Crystal, Case, Theory, Remark, Result
adsorbed Rh(hfac)(CO) on the Rh(100) slab, hfac: hexafluoroacetylacetonate, rev-vdW-DF2, this method missed its lab check, "formation energy (against Rh(s), CH4(g), H2O(g), HF(g) and H2(g)) 9.12 eV"
adsorbed CH3CH2O on Ir(111) with preadsorbed CH2CHCH2 at 2.9 per nm², surface cell area 1.03 nm², rev-vdW-DF2, "this method missed its lab check on clean surfaces; the layer rearranges into a higher form than its reference, and a lower one may exist", "formation energy (against CH4(g), H2O(g) and H2(g)) 1.57 eV; change in adsorption energy from the clean surface (positive if weaker) 0.09 eV"